## WVO4 (Cmmm), -1% biaxial strain in the (001) plane
PBE results
density of electronic states g(E) within roughly 0.2 eV on either side of the Fermi level: 0.637 states/eV per atom
elastic strain energy: 3.395 meV/atom
average in-plane stress (tensile positive): -4.794 GPa

## CGePbSn (P3m1)
MACE-MPA-0 (machine-learned potential) results
volume per atom: 22.6 Å³/atom

## Ge2S3Sn2Te (Pmmm)
PET-OMat-S (machine-learned potential) results
formation energy: -0.22 eV/atom

## NbO6Pb2Sc (Amm2), ε_biax = -1% in the (001) plane
PET-OMAD-S (machine-learned potential) results
elastic strain energy: 2.030 meV/atom
average in-plane stress (tensile positive): -2.412 GPa

## ZrNb5C6 (C2/m)
PBE results
formation energy: -0.67 eV/atom

## GeN2Si (R3m), ε_biax = -1% in the (0001) plane
LDA results
elastic strain energy: 3.692 meV/atom
average in-plane stress (tensile positive): -4.699 GPa

## O5Ta2 (Cm), uniaxially strained by +0.8% along [001]
PBE results
lattice parameter along the a axis: 12.76 Å
lattice parameter b: 7.063 Å
c-axis lattice parameter: 7.267 Å
calculated density: 7.930 g/cm³
average nearest-neighbor distance ⟨d_NN⟩: 1.952 Å
shortest bond length from Ta to its first coordination sphere: 1.872 Å
measured: unstrained O5Ta2 (α (tetragonal)): density = 8.37 g/cm³ (296 K)

## AsBC2 (Pmm2), (100) biaxial strain, ε_∥ = +2%, ε_⊥ = 0
LDA results
density of electronic states g(E) within roughly 0.2 eV on either side of the Fermi level: 0.027 states/eV per atom
elastic strain energy: 14.41 meV/atom
average in-plane stress (tensile positive): 12.51 GPa

## Cu2F4Fe (P4122)
r2SCAN results
magnetization M: 0.00 μ_B/atom

## α-cristobalite O2Si (P41212), uniaxially strained by -1.5% along [001]
PBE results
elastic strain energy: 0.802 meV/atom
uniaxial stress σ (positive in tension): -0.679 GPa

## Ga4InN5 (R-3m)
r2SCAN results
remark: doubtful
hole effective mass m_h* harmonically averaged over directions: 0.666 mₑ

## HfMoN2 (P-6m2)
PBE results
density of electronic states g(E) within roughly 0.2 eV on either side of the Fermi level: 0.268 states/eV per atom
Fermi-surface average of v_F: 2.281 10⁵ m/s
VRH shear modulus G: 178.6 GPa
aggregate Young's modulus Y (VRH): 444.3 GPa
C11: 512.2 GPa
C12: 168.7 GPa